{"compound": "breaking of the Si-Ge bond in a cluster model of SiGe, Si(GeH3)2F-GeH3, on reaction with OH⁻ in the aqueous phase", "system": "3 additional explicit water molecules, 1 M etchant, associative mechanism", "method": "ωB97M-V/SMD//B3LYP-D4", "remark": "this method missed its lab check", "Gibbs energy of the reactant complex relative to the separated reactants (25 °C) [kJ/mol]": 27.7, "Gibbs energy of the first transition state relative to the separated reactants (Si-O forms and 2 H transfers, 25 °C) [kJ/mol]": 32.7, "Gibbs energy of the first intermediate relative to the separated reactants (adduct, 25 °C) [kJ/mol]": -23.0, "Gibbs energy of the second intermediate relative to the separated reactants (with the bond broken and a new group on the center, 25 °C) [kJ/mol]": -22.5, "Gibbs energy of the third transition state relative to the separated reactants (H transfer, 25 °C) [kJ/mol]": -11.3, "Gibbs energy of the product complex relative to the separated reactants (25 °C) [kJ/mol]": -95.7}
{"compound": "amorphous Si2N2O with 1.7 NH2, 3.4 OH and 3.4 NH per nm²", "system": "etch step (*NH)2(*O)Si(OH) + HF(g) → (*NH)(*O)SiF(OH) + *NH2 (HF breaking the Si-N back bond), at the Si that starts bonded to O at 1.62, O at 1.66, N at 1.70 and N at 1.73 Å, whose 1.73 Å bond breaks, 1.18 nm² cell", "method": "RPBE//r2SCAN+rVV10", "remark": "r2SCAN+rVV10 missed its lab check on barriers; a higher saddle may lie on the way; its edge-sharing tetrahedra may be unusually reactive; one patch of a glass that a learned potential made; one site of one small amorphous model; the surface is metastable, as it has a lower form", "activation barrier (from the adsorbed state) [eV]": 0.92, "transition-state energy (relative to the separated reactants) [eV]": 0.50, "reverse barrier [eV]": 0.98}
{"compound": "the gas-phase dissociation HfCl(NMe2)⁺ → HfCl⁺ + NMe2", "method": "ωB97M-V//ωB97X-D3(BJ)", "remark": "not checked against measurements; spin-contaminated", "dissociation energy at 0 K [eV]": 4.37}
{"compound": "an adlayer of SiCl on Si-terminated MnP-type RhSi(011) (axes b < a < c)", "system": "1.58 nm² cell", "method": "r2SCAN+rVV10//rev-vdW-DF2", "remark": "not checked against measurements; at best metastable in rev-vdW-DF2; lies above a mixture of thinner and denser layers in rev-vdW-DF2", "mean formation energy per adsorbate (8.2 per nm², against SiH4(g), HCl(g) and H2(g)) [eV]": -1.48, "mean formation energy per adsorbate (8.8 per nm², against SiH4(g), HCl(g) and H2(g)) [eV]": -1.41}